DFT results

| Crystal | Space group | Functional | Remark | E_mix (ref. PdIn3 and PdCd3, both Cmcm) [meV atom⁻¹] |
|---|---|---|---|---|
| Pd2Cd3In3 | #38 | r²SCAN | doubtful: the cell and its end members may not have kept one structure | -5.087 |
| Pd2Cd5In | P3m1 | PBEsol | doubtful: the cell and its end members may not have kept one structure | -13.52 |